Calculated properties

Calculations on Sn2ZrGeSi4O16 (space group Fmmm) with rigid-ion Morse (force field) yield a highest zone-centre vibration of the computed cell of 1040 cm⁻¹.

Calculations on Mg3ZnS4 (space group P-43m, cubic) with GGA-PBE yield a highest zone-centre vibration of the computed cell of 332.5 cm⁻¹ and an energy of mixing from ZnS and MgS in the F-43m structure of 8.739 meV/atom.

Calculations on a two-dimensional crystal of Hf2S2TeSe with r²SCAN yield a highest zone-centre vibration of the computed cell of 299.9 cm⁻¹.

With SevenNet-l3i5 (machine-learned potential), we obtain for HfPb2Si3N8 (space group Pm, monoclinic) a highest zone-centre vibration of the computed cell of 919.6 cm⁻¹.

With EAM (force field), we obtain for AgAuPb8 (space group C222, orthorhombic) a highest zone-centre vibration of the computed cell of 114.8 cm⁻¹.

Calculations on GeSiO4 (space group I41/amd) with GGA-PBE yield a highest zone-centre vibration of the computed cell of 948.8 cm⁻¹.

With PBE+D3(BJ), we obtain for HfZrP2I2 (space group Pm) a highest zone-centre vibration of the computed cell of 327.9 cm⁻¹ and an energy of mixing from ZrPI and HfPI in the P3m1 structure of 0.271 meV/atom.

Calculations on Rb2SnI6 (space group Fm-3m, cubic) with PET-MAD-S 1.6 (machine-learned potential) yield a highest zone-centre vibration of the computed cell of 159.6 cm⁻¹.

With GFN1-xTB (tight binding), we obtain for Al3InAs4 (space group P-43m, cubic) a highest zone-centre vibration of the computed cell of 354.9 cm⁻¹.

With GGA-PBE, we obtain for SiGeN2O (space group Cc) a highest zone-centre vibration of the computed cell of 951.9 cm⁻¹ and an energy of mixing from Ge2N2O and Si2N2O in the Imm2 structure of 6.455 meV/atom.

Calculations on SrCaPb2Ti4O12 (space group I4/mmm, tetragonal) with SevenNet-l3i5 (machine-learned potential) yield a highest zone-centre vibration of the computed cell of 803.8 cm⁻¹.

With DFT-LDA, we obtain for AlIn2GaAs4 (space group P-42m, tetragonal) a highest zone-centre vibration of the computed cell of 341.8 cm⁻¹ and an energy of mixing from In3GaAs4 and Al3GaAs4 in the P-43m structure of 8.042 meV/atom.

With DFT-LDA, we obtain for CsRbSnBr2Cl4 (space group I-4m2) a highest zone-centre vibration of the computed cell of 288.0 cm⁻¹ and an energy of mixing from CsRbSnBr6 and CsRbSnCl6 in the F-43m structure of 5.124 meV/atom.

With MACE-MPA-0 (machine-learned potential), we obtain for V2TaNbO8 (space group Pmm2, orthorhombic) a highest zone-centre vibration of the computed cell of 941.7 cm⁻¹ and an energy of mixing from VNbO4 and VTaO4 in the Pmma structure of -3.799 meV/atom.

Calculations on Si with RPBE yield a highest zone-centre vibration of the computed cell of 501.0 cm⁻¹.

Calculations on a sheet of WS2 with PET-OMat-S (machine-learned potential) yield a highest zone-centre vibration of the computed cell of 425.5 cm⁻¹.

Calculations on 3C-SiC (space group F-43m) with r²SCAN yield a highest zone-centre vibration of the computed cell of 833.1 cm⁻¹.

With GGA-PBE, we obtain for ZnCdSSe (space group Pm, monoclinic) a highest zone-centre vibration of the computed cell of 271.4 cm⁻¹ and an energy of mixing from Zn2SSe and Cd2SSe in the R3m structure of 14.95 meV/atom.

With MACE-MPA-0 (machine-learned potential), we obtain for LiFeVO4 (space group Cmcm, orthorhombic) a highest zone-centre vibration of the computed cell of 816.1 cm⁻¹.

Calculations on Na2LiRh3O6 (space group C2/m, monoclinic) with GGA-PBEsol yield a highest zone-centre vibration of the computed cell of 557.2 cm⁻¹ and an energy of mixing from NaRhO2 and LiRhO2 in the R-3m structure of 14.31 meV/atom.

Calculations on hcp Al (space group P63/mmc) with MEAM (force field) yield a highest zone-centre vibration of the computed cell of 304.6 cm⁻¹.

Calculations on BaCaHfSnO6 (space group I-4, tetragonal) with MACE-MPA-0+D3(BJ) (machine-learned potential) yield a highest zone-centre vibration of the computed cell of 756.9 cm⁻¹.

Calculations on Rb2Au2I5Cl (space group Cm, monoclinic) with PET-OMat-S+D3(BJ) (machine-learned potential) yield a highest zone-centre vibration of the computed cell of 291.8 cm⁻¹ and an energy of mixing from RbAuI3 and RbAuCl3 in the C2/m structure of 1.494 meV/atom.

Calculations on Rb2ZrF6 (space group P-3m1, trigonal) with r²SCAN yield a highest zone-centre vibration of the computed cell of 578.3 cm⁻¹.

Calculations on K2La2Zr3SnO12 (space group I4mm, tetragonal) with SevenNet-0 (machine-learned potential) yield a highest zone-centre vibration of the computed cell of 789.3 cm⁻¹.

With r²SCAN, we obtain for BaSrTi2O6 (space group R3m, rhombohedral) a highest zone-centre vibration of the computed cell of 804.9 cm⁻¹.

With GGA-PBE, we obtain for HfTi3O8 (space group P-4m2, tetragonal) a highest zone-centre vibration of the computed cell of 708.9 cm⁻¹.

Calculations on Cd2TeSe (space group P-4m2) with GGA-PBE yield a highest zone-centre vibration of the computed cell of 158.6 cm⁻¹ and an energy of mixing from CdTe and CdSe in the F-43m structure of 13.76 meV/atom.

Calculations on B4PN3 (space group Pm-3m) with GGA-PBE yield a highest zone-centre vibration of the computed cell of 829.5 cm⁻¹.

With GGA-PBE, we obtain for Be4Se3S (space group P-43m, cubic) a highest zone-centre vibration of the computed cell of 612.6 cm⁻¹ and an energy of mixing from BeSe and BeS in the F-43m structure of 11.37 meV/atom.

Calculations on Ba3SrSn4O12 (space group Pmm2, orthorhombic) with SevenNet-l3i5 (machine-learned potential) yield a highest zone-centre vibration of the computed cell of 692.6 cm⁻¹ and an energy of mixing from SrSnO3 and BaSnO3 in the Imma structure of 9.033 meV/atom.

With SevenNet-l3i5 (machine-learned potential), we obtain for Au3MgZn2 (space group P-3m1, trigonal) a highest zone-centre vibration of the computed cell of 247.7 cm⁻¹ and an energy of mixing from AuZn and AuMg in the Pm-3m structure of -9.852 meV/atom.